Simulation summary

CaCs2SiO4 [I-4]; DFT-r2SCAN; volumetric mass density: 4.23 g/cm³; energy above the lowest-energy combination of other phases: 44 meV per atom; E_coh per atom: 5.10 eV/atom
Na3As [P6_3cm]; G0W0 with the Wannier-Mott model (from r²SCAN) (remark: with the binding by the Wannier-Mott model); computed Eg^opt (G0W0+BSE): 1.08 eV; energy of the lowest-lying direct excitonic state at the G₀W₀+BSE level: 1.08 eV
CdLi2SiTe4 (110) [C2/m]; r²SCAN+rVV10; surface energy γ: 0.18 J m-2
La4Zn2TaVO12 [P-1]; r²SCAN+U (remark: the magnetic order is undecided); magnetic moment: 0.10 μB per atom
PtNi [I4_1/amd]; DFT-r2SCAN; V/N: 13.1 Å³ per atom
MnLaSi (102) [Pnma]; DFT-r2SCAN; surface energy γ: 1.07 J m-2
ZnSb2F8 [C2/m]; rev-vdW-DF2; V/N: 14.7 Å³ per atom
MgAl6O10 [Cm]; DFT-HSE06; computed band-gap energy: 5.53 eV
Y2ScO4HSe [R-3m]; G0W0 from r²SCAN; computed G₀W₀ gap: 4.04 eV
CdCa2O3 [C2/m]; DFT-r2SCAN; formation enthalpy: -2.58 eV/atom
Al10Ni16CsTe2 [P4/mmm]; DFT-r2SCAN; formation enthalpy: -0.56 eV/atom
Al2TmGe2 (01-12) [P-3m1], slab: large; DFT-r2SCAN; hydrogen adsorption energy calculated with the r²SCAN functional: -0.45 eV; nitrogen adsorption energy calculated with the r²SCAN functional: -0.87 eV; difference in adsorption energies (H minus N) at the r²SCAN level: 0.43 eV
Ti5Sn17O48As2 [C2]; r²SCANh; magnetic moment: 0.00 μB per atom
Ga6Hg3PdRh6 [P4/mmm]; a learned potential, on slabs that it relaxed and DFT didn't; weighted surface energy ⟨γ⟩ from the Wulff construction (slabs optimised with an ML potential, not with DFT): 1.11 J m-2; Wulff area fraction of the main facet family from slabs relaxed with a machine-learning potential but not with DFT: 51 %; Wulff shape flatness (MLIP-relaxed slabs, no DFT relaxation): 2.25; equilibrium crystal shape (ECS) elongation from MLFF-relaxed slabs without DFT relaxation: 1; equilibrium morphology sphericity (slabs optimised by ML potential, not by DFT): 0.80
InYTe2 [R-3m]; DFT-r2SCAN; V/N: 34.1 Å³ per atom
NbMg2N3 [P2_1/c]; DFT-r2SCAN; V/N: 10.5 Å³ per atom